First-principles data

PBEsol predicts that RhCu₃ in I4/mmm, No. 139 has a mass per unit volume of 10.14 g/cm^3, a mean distance to the closest neighbouring atom of 2.560 Å, an a-axis lattice constant of 3.669 Å, a c lattice constant of 7.144 Å and an avg. distance from Cu to its 12 NNs of 2.572 Å. r2SCAN gives TaNb₃Co₂Ni₂ in Cm, No. 8 (2:2 superlattice) a mass per unit volume of 10.14 g/cm^3, a mean distance to the closest neighbouring atom of 2.527 Å, an a-axis lattice constant of 11.52 Å, a b-axis lattice constant of 6.261 Å, a c lattice constant of 6.313 Å and a lattice parameter β (conventional cell) of 90.15 deg. r2SCAN gives NbMoRu₂Co₂ in P-3m1, No. 164 (2:2 superlattice) a mass per unit volume of 10.57 g/cm^3, a mean distance to the closest neighbouring atom of 2.482 Å, an a-axis lattice constant of 4.185 Å, a c lattice constant of 10.54 Å, an avg. distance from Mo to its 11 NNs of 2.624 Å and an avg. distance from Nb to its 11 NNs of 2.655 Å. r2SCAN+D3(BJ) predicts that Ga4TeSeS2 in P3m1 (3 + 3 superlattice) has a mass per unit volume of 4.675 g/cm^3, a mean distance to the closest neighbouring atom of 2.429 Å, an a-axis lattice constant of 3.755 Å, a c lattice constant of 47.95 Å, an avg. distance from Te to its 3 NNs of 2.578 Å and an avg. distance from Se to its 3 NNs of 2.454 Å. r2SCAN gives LaAg2Pb2 in I4/mmm a mass per unit volume of 9.620 g/cm^3, a mean distance to the closest neighbouring atom of 2.987 Å, an a-axis lattice constant of 4.608 Å, a c lattice constant of 12.50 Å and an avg. distance from Pb to its 5 NNs of 2.858 Å. r2SCAN gives YCu₄In in F-43m, No. 216 a mass per unit volume of 8.201 g/cm^3, a mean distance to the closest neighbouring atom of 2.681 Å, an a-axis lattice constant of 7.185 Å and an avg. distance from Cu to its 6 NNs of 2.540 Å. r2SCAN gives PbGe3C in Imm2 a mass per unit volume of 7.389 g/cm^3, a mean distance to the closest neighbouring atom of 2.313 Å, an a-axis lattice constant of 3.247 Å, a b-axis lattice constant of 22.42 Å, a c lattice constant of 5.396 Å and an avg. distance from Pb to its 4 NNs of 3.066 Å. PBEsol gives ZnCdSb2P2 in Pm (1 + 1 superlattice) a mass per unit volume of 6.294 g/cm^3, a mean distance to the closest neighbouring atom of 2.642 Å, an a-axis lattice constant of 5.756 Å, a b-axis lattice constant of 3.702 Å, a c lattice constant of 6.429 Å and a lattice parameter β (conventional cell) of 111.5 deg. r2SCAN predicts that BiNbO4 in P2/c has a mass per unit volume of 7.653 g/cm^3, a mean distance to the closest neighbouring atom of 1.996 Å, an a-axis lattice constant of 5.261 Å, a b-axis lattice constant of 5.637 Å, a c lattice constant of 5.384 Å and a lattice parameter β (conventional cell) of 96.08 deg. Experiment gives BiNbO4 (phase not stated) a density of 7.297 g/cm³ (from XRD lattice parameters). r2SCAN gives Lu6InPbC2 in P4/mmm (1 + 1 superlattice) a mass per unit volume of 10.73 g/cm^3, a mean distance to the closest neighbouring atom of 2.573 Å, an a-axis lattice constant of 4.762 Å, a c lattice constant of 9.524 Å, an avg. distance from Pb to its 12 NNs of 3.389 Å and an avg. distance from In to its 12 NNs of 3.346 Å. r2SCAN gives Fr₂ZnCdAs₂ in P-6m2, No. 187 (1:1 superlattice) a mass per unit volume of 6.244 g/cm^3, a mean distance to the closest neighbouring atom of 3.019 Å, an a-axis lattice constant of 4.442 Å, a c lattice constant of 12.04 Å, an avg. distance from Zn to its 3 NNs of 2.564 Å and an avg. distance from Cd to its 3 NNs of 2.564 Å. r2SCAN predicts that ZrNb₂Cd in P4₂/mmc, No. 131 has a mass per unit volume of 8.275 g/cm^3, a mean distance to the closest neighbouring atom of 2.756 Å, an a-axis lattice constant of 5.343 Å, a c lattice constant of 5.475 Å and an avg. distance from Zr to its 14 NNs of 3.123 Å. r2SCAN predicts that Ti₂Si in I4/mcm, No. 140 has a mass per unit volume of 4.443 g/cm^3, a mean distance to the closest neighbouring atom of 2.573 Å, an a-axis lattice constant of 6.134 Å, a c lattice constant of 4.920 Å and an avg. distance from Ti to its 15 NNs of 2.978 Å. r2SCAN gives VRuCoPt in Pmmm a mass per unit volume of 13.09 g/cm^3, a mean distance to the closest neighbouring atom of 2.582 Å, an a-axis lattice constant of 3.613 Å, a b-axis lattice constant of 3.689 Å, a c lattice constant of 3.865 Å and an avg. distance from Co to its 12 NNs of 2.633 Å. r2SCAN gives A15 Mo₃Ge a mass per unit volume of 9.972 g/cm^3, a mean distance to the closest neighbouring atom of 2.539 Å, an a-axis lattice constant of 4.933 Å and an avg. distance from Mo to its 14 NNs of 2.867 Å. As measured, Mo3Ge (Pm-3n) has a density of 9.7 g/cm³ (cubic) and a = 4.93 Å (cubic). PBEsol gives HfTiSe₃ in P2₁/m, No. 11 a mass per unit volume of 7.476 g/cm^3, a mean distance to the closest neighbouring atom of 2.573 Å, an a-axis lattice constant of 6.402 Å, a b-axis lattice constant of 3.570 Å, a c lattice constant of 9.281 Å and a lattice parameter β (conventional cell) of 104.0 deg. r2SCAN predicts that SrCaMgGa₇ in Pmm2, No. 25 (1:1 superlattice) has a mass per unit volume of 5.115 g/cm^3, a mean distance to the closest neighbouring atom of 2.710 Å, an a-axis lattice constant of 4.322 Å, a b-axis lattice constant of 4.366 Å, a c lattice constant of 11.01 Å and an avg. distance from Sr to its 16 NNs of 3.425 Å. r2SCAN gives TaMoRu₂Si₂ in Pmm2, No. 25 (2:2 superlattice) a mass per unit volume of 10.35 g/cm^3, a mean distance to the closest neighbouring atom of 2.527 Å, an a-axis lattice constant of 2.846 Å, a b-axis lattice constant of 4.170 Å, a c lattice constant of 14.46 Å and an avg. distance from Mo to its 14 NNs of 2.793 Å. r2SCAN predicts that HgGeBi₂ in I-42d, No. 122 has a mass per unit volume of 8.176 g/cm^3, a mean distance to the closest neighbouring atom of 2.804 Å, an a-axis lattice constant of 6.640 Å, a c lattice constant of 12.74 Å and an avg. distance from Bi to its 4 NNs of 2.838 Å. r2SCAN predicts that antiperovskite Lu₃AlC has a mass per unit volume of 8.856 g/cm^3, a mean distance to the closest neighbouring atom of 2.560 Å, an a-axis lattice constant of 4.729 Å and an avg. distance from C to its 6 NNs of 2.364 Å. HSE06 gives Ca2Mg4Se3S3 in P2/c (2 + 2 superlattice) a mass per unit volume of 3.410 g/cm^3, a mean distance to the closest neighbouring atom of 2.668 Å, an a-axis lattice constant of 9.513 Å, a b-axis lattice constant of 7.768 Å, a c lattice constant of 6.728 Å and a lattice parameter β (conventional cell) of 90.18 deg. r2SCAN gives Ti4Sn2CP in P-6m2 (2 + 2 superlattice) a mass per unit volume of 5.986 g/cm^3, a mean distance to the closest neighbouring atom of 2.442 Å, an a-axis lattice constant of 3.280 Å, a c lattice constant of 28.09 Å, an avg. distance from P to its 6 NNs of 2.376 Å and an avg. distance from C to its 6 NNs of 2.182 Å. PBEsol predicts that In₃GaTeSeS₂ in Pm, No. 6 (1:1 superlattice) has a mass per unit volume of 5.686 g/cm^3, a mean distance to the closest neighbouring atom of 2.532 Å, an a-axis lattice constant of 4.581 Å, a b-axis lattice constant of 4.057 Å, a c lattice constant of 10.76 Å and a lattice parameter β (conventional cell) of 90.28 deg. PBEsol gives CaUSi₄ in Pmma, No. 51 (2:2 superlattice) (remark: not the ground state) a mass per unit volume of 5.927 g/cm^3, a mean distance to the closest neighbouring atom of 2.538 Å, an a-axis lattice constant of 3.913 Å, a b-axis lattice constant of 3.988 Å, a c lattice constant of 14.02 Å and an avg. distance from U to its 12 NNs of 3.022 Å.